RPBE predicts that Si diffusion along the Σ3 (111)[1-10] symmetric tilt grain boundary in bcc W (remark: the same calculation in r2SCAN missed its lab check) has a migration barrier of the Si interstitial or interstitialcy (along [1-10]) of 2.20 eV and a migration barrier of the Si interstitial or interstitialcy (along [11-2]) of 2.20 eV.